Simulation summary

(100)-oriented CrFe4 surface (space group C2/m), 17.2-Å-thick slab; MEAM (force field); specific surface energy 2.43 J/m^2
ZrPI (space group P3m1), free-standing 2D crystal, 3-layer slab; DFT-LDA; cleaving energy 0.45 J/m^2
InB3P2Sb2 (space group Pm); DFT (PBE); density of states within about 0.4 eV of the Fermi energy 0.279 states/eV per atom
Tl4V2O7 (thallium pyrovanadate) (space group P-3m1), (10-10) surface plane, 10.5-Å-thick slab; r2SCAN meta-GGA; conduction band minimum below the vacuum level 2.99 eV